Calculated properties

Within r2SCAN+U, gaspéite (nickel(II) carbonate) is found to have a mean voltage with Li down to 1.5 V of 2.53 V, a capacity for Li down to 1.5 V of 452 mAh/g, a change of volume with Li down to 1.5 V of 52 % and a share of the capacity that fully reducing Ni could supply of 100 %.

cobalt pyroarsenate (space group Cc, no. 9) was studied in r2SCAN+U, where its mean voltage with Li down to 1.5 V equals 2.75 V, its capacity for Li down to 1.5 V equals 371 mAh/g, its change of volume with Li down to 1.5 V equals 30 % and its share of the capacity that fully reducing Co could supply equals 76 %.